First-principles data

## ordered BaMg0.5Zn0.5Sb2 (I-4m2, No. 119)
r2SCAN+rVV10 results
interband ε2 (3 eV): 14
interband ε2 (5 eV): 8.3

## BaPdSi4 (C2/m)
r²SCAN results
interband ε2 (0.5 eV): 19
interband ε2 (0.75 eV): 23
interband ε2 (1 eV): 24
interband ε2 (1.25 eV): 27
interband ε2 (1.5 eV): 25
interband ε2 (2 eV): 21

## SrLa2YRu (P4/mmm)
r²SCAN results
interband ε2 (0.5 eV): 57
interband ε2 (0.75 eV): 38
interband ε2 (1 eV): 29
interband ε2 (1.25 eV): 23
interband ε2 (1.5 eV): 20
interband ε2 (2 eV): 13

## Ba2Zn3In (Fmmm, No. 69)
r²SCAN results
interband ε2 (3 eV): 8.0
interband ε2 (5 eV): 4.6

## BaCa4Zn2 (Cmmm, No. 65)
r²SCAN results
interband ε2 (3 eV): 4.6
interband ε2 (5 eV): 2.7

## Au6Ga2Sn (C2/m, No. 12)
r²SCAN results
interband ε2 (3 eV): 7.7
interband ε2 (5 eV): 4.8

## Pd8InGa2 (C2/m, No. 12)
r²SCAN results
interband ε2 (3 eV): 9.6
interband ε2 (5 eV): 5.8

## AgTe3 (I4/mmm, No. 139)
r2SCAN+rVV10 results
interband ε2 (3 eV): 5.6
interband ε2 (5 eV): 3.5

## Ca2Pd7InP3 (I-4m2)
r²SCAN results
interband ε2 (0.5 eV): 35
interband ε2 (0.75 eV): 38
interband ε2 (1 eV): 43
interband ε2 (1.25 eV): 28
interband ε2 (1.5 eV): 20
interband ε2 (2 eV): 17

## ScMgZn2 (Cmcm, No. 63)
r²SCAN results
interband ε2 (0.5 eV): 96
interband ε2 (0.75 eV): 38
interband ε2 (1 eV): 28
interband ε2 (1.25 eV): 24
interband ε2 (1.5 eV): 19
interband ε2 (2 eV): 13

## Zr2Rh3In (P-3m1, No. 164)
r²SCAN results
interband ε2 (0.5 eV): 69
interband ε2 (0.75 eV): 32
interband ε2 (1 eV): 19
interband ε2 (1.25 eV): 16
interband ε2 (1.5 eV): 15
interband ε2 (2 eV): 12

## Sr3Pd7Zn2 (R-3m, No. 166)
r²SCAN results
interband ε2 (0.5 eV): 55
interband ε2 (0.75 eV): 32
interband ε2 (1 eV): 25
interband ε2 (1.25 eV): 28
interband ε2 (1.5 eV): 27
interband ε2 (2 eV): 20

## NbMnGa2 (P4/mmm, No. 123)
r²SCAN results
interband ε2 (3 eV): 15
interband ε2 (5 eV): 11

## FeCo (Imma, No. 74)
r²SCAN results
interband ε2 (3 eV): 19
interband ε2 (5 eV): 5.0

## AgCuF4 (I4/mcm)
r2SCAN+U results
interband ε2 (0.5 eV): 13
interband ε2 (0.75 eV): 5.0
interband ε2 (1 eV): 1.4
interband ε2 (1.25 eV): 3.7
interband ε2 (1.5 eV): 1.2
interband ε2 (2 eV): 0.29

## Zr2Pd2Au (Cmcm, No. 63)
r²SCAN results
interband ε2 (0.5 eV): 63
interband ε2 (0.75 eV): 50
interband ε2 (1 eV): 24
interband ε2 (1.25 eV): 20
interband ε2 (1.5 eV): 15
interband ε2 (2 eV): 13

## La2Cu2In (Cmmm, No. 65)
r²SCAN results
interband ε2 (0.5 eV): 84
interband ε2 (0.75 eV): 54
interband ε2 (1 eV): 34
interband ε2 (1.25 eV): 19
interband ε2 (1.5 eV): 17
interband ε2 (2 eV): 15

## LaMgNiGa2 (Imm2)
r²SCAN results
interband ε2 (0.5 eV): 60
interband ε2 (0.75 eV): 51
interband ε2 (1 eV): 30
interband ε2 (1.25 eV): 25
interband ε2 (1.5 eV): 19
interband ε2 (2 eV): 18

## Y3PdZn3Ge2 (P-62m)
r²SCAN results
interband ε2 (3 eV): 17
interband ε2 (5 eV): 8.1

## Sr3Ni2As4 (C2/m, No. 12)
r²SCAN results
interband ε2 (3 eV): 7.7
interband ε2 (5 eV): 6.8

## La2Cu4Ge3As (P4mm)
r²SCAN results
interband ε2 (3 eV): 14
interband ε2 (5 eV): 10

## BiTeSe4 (P2/m)
r2SCAN+rVV10 results
interband ε2 (3 eV): 23
interband ε2 (5 eV): 6.8

## Ba2AlSn2 (Ibam, No. 72)
r²SCAN results
interband ε2 (3 eV): 13
interband ε2 (5 eV): 6.5

## ZrPtZn (Cmcm, No. 63)
r²SCAN results
interband ε2 (0.5 eV): 42
interband ε2 (0.75 eV): 34
interband ε2 (1 eV): 30
interband ε2 (1.25 eV): 26
interband ε2 (1.5 eV): 23
interband ε2 (2 eV): 18